First-principles data

| crystal | system | theory | remark | E_seg at the most stable segregation site, relative to a substitutional site in bulk WSi2 (negative if bound) [eV] |
|---|---|---|---|---|
| Si substituting for W at the (112)[1-10] symmetric tilt grain boundary in C11b WSi2 | one antisite atom per 0.82 nm² | RPBE | not checked against measurements; the antisite atom relaxes over 1 Å off that site | -2.50 |